Calculated properties

GGA-PBEsol run on Mg2AuNi (P4/mmm) finished: wavenumber of the lowest-lying optical phonon at the Brillouin zone centre (negative if imaginary) = 82.85 cm-1